| compound | symmetry | functional | result |
|---|---|---|---|
| Sc3PS2 | Immm | r²SCAN | D$_{calc}$ 3.52 g/cm^3; ΔE vs. competing phases -5 meV atom⁻¹; cohesive energy 5.59 eV/atom; density of states at the Fermi level 0.42 per eV per atom |
| triclinic aluminum tin niobium oxide (Al$_{15}$Sn$_{8}$NbO$_{32}$) | P1 | r²SCAN | D$_{calc}$ 4.10 g/cm^3; cohesive energy 5.77 eV/atom |
| orthorhombic AsInSeZn | Pca2$_{1}$ | r²SCAN | D$_{calc}$ 5.42 g/cm^3; ΔE vs. competing phases 33 meV atom⁻¹; cohesive energy 2.90 eV/atom |
| Sc3SnO | P4/mbm | r2SCAN+rVV10 | D$_{calc}$ 5.12 g/cm^3; ΔE vs. competing phases 50 meV atom⁻¹; cohesive energy 5.47 eV/atom; density of states at the Fermi level 0.61 per eV per atom |